DFT results

1. Sc3BiTe2 (Immm), (001) surface, 6.2 Å film: vdW-DF3-opt2 D(E) averaged from about 0.2 eV below to about 0.2 eV above EF 0.751 states/eV per atom
2. MnNiSe2 (10-10) (P-3m1), 9.4-Å-thick slab: PBEsol+SOC D(E) averaged from about 0.2 eV below to about 0.2 eV above EF 0.475 states/eV per atom, maximum site-projected spin moment 3.914 μ_B
3. Sc2As (101) (P4/nmm), 13.9-Å-thick slab: PBEsol D(E) averaged from about 0.2 eV below to about 0.2 eV above EF 1.167 states/eV per atom
4. MgNi4As2 (P42/mnm), (001) surface, 7.3 Å film: r2SCAN D(E) averaged from about 0.2 eV below to about 0.2 eV above EF 0.906 states/eV per atom
5. FeCo4 (110) (I4/m), 13.2-Å-thick slab: PBEsol D(E) averaged from about 0.2 eV below to about 0.2 eV above EF 1.152 states/eV per atom, spin polarization around the Fermi energy -73.28 %, maximum site-projected spin moment 2.663 μ_B
6. zirconium ditelluride (R-3m), 2D form, layer count 1: HSE06+D3(BJ) D(E) averaged from about 0.2 eV below to about 0.2 eV above EF 0.168 states/eV per atom
7. HfTiN (C2/m): HSE06 D(E) averaged from about 0.2 eV below to about 0.2 eV above EF 0.533 states/eV per atom
8. Zr3TiN4 (100) (I4/mmm), 4.5-Å-thick slab: r2SCAN (remark: doubtful) D(E) averaged from about 0.2 eV below to about 0.2 eV above EF 0.496 states/eV per atom
9. LaPt2Ga (P63/mmc), (10-10) surface, 15.2 Å film: HISS D(E) averaged from about 0.2 eV below to about 0.2 eV above EF 0.436 states/eV per atom
10. SrAg2GaS4 (I-42m), (100) surface, 6.7 Å film: HSE06 D(E) averaged from about 0.2 eV below to about 0.2 eV above EF 0.382 states/eV per atom
11. BaPdIn (C2/m), (010) surface, 7.1 Å film: LDA D(E) averaged from about 0.2 eV below to about 0.2 eV above EF 0.557 states/eV per atom
12. HfZr2Ga2 (P4/mbm), (101) surface, 11.5 Å film: r2SCAN D(E) averaged from about 0.2 eV below to about 0.2 eV above EF 0.931 states/eV per atom
13. Ti2VGe6 (001) (C222), 20.0-Å-thick slab: HSE06 D(E) averaged from about 0.2 eV below to about 0.2 eV above EF 0.383 states/eV per atom
14. PdNiCu (110) (I4mm), 9.4-Å-thick slab: HSE06 (remark: doubtful: the cells may be in different spin or electronic states, so their differences needn't come from the stated change) D(E) averaged from about 0.2 eV below to about 0.2 eV above EF 0.245 states/eV per atom, spin polarization around the Fermi energy -7.83 %, maximum site-projected spin moment 1.019 μ_B
15. copper diselenide (P6_3/mmc): PBEsol D(E) averaged from about 0.2 eV below to about 0.2 eV above EF 0.503 states/eV per atom
16. YPt2In (010) (P2_1/m), 10.9-Å-thick slab: r2SCAN+SOC (remark: doubtful) D(E) averaged from about 0.2 eV below to about 0.2 eV above EF 0.503 states/eV per atom
17. IrRh2 (001) (I4_1/amd), 5.7-Å-thick slab: r2SCAN+SOC D(E) averaged from about 0.2 eV below to about 0.2 eV above EF 1.419 states/eV per atom
18. Ba2As (I4/mmm), (100) surface, 9.8 Å film: optB88-vdW D(E) averaged from about 0.2 eV below to about 0.2 eV above EF 0.673 states/eV per atom
19. CoGaGe (P4/nmm): PBEsol D(E) averaged from about 0.2 eV below to about 0.2 eV above EF 0.416 states/eV per atom, spin polarization around the Fermi energy 21.93 %, maximum site-projected spin moment 0.500 μ_B
20. V2MoO6 (P42/mnm), (001) surface, 8.2 Å film: HSE06 D(E) averaged from about 0.2 eV below to about 0.2 eV above EF 0.361 states/eV per atom
21. GeSiCSn (Pmm2), (100) surface, 9.0 Å film: r2SCAN D(E) averaged from about 0.2 eV below to about 0.2 eV above EF 0.164 states/eV per atom
22. Ti3W (Cmcm), (001) surface, 8.8 Å film: HSE06 D(E) averaged from about 0.2 eV below to about 0.2 eV above EF 0.686 states/eV per atom
23. Ti3In (100) (Pmmn), 11.8-Å-thick slab: r2SCAN+rVV10 D(E) averaged from about 0.2 eV below to about 0.2 eV above EF 1.085 states/eV per atom
24. IrRhZnGa (110) (F-43m), 6.3-Å-thick slab: v2-sregTM D(E) averaged from about 0.2 eV below to about 0.2 eV above EF 0.534 states/eV per atom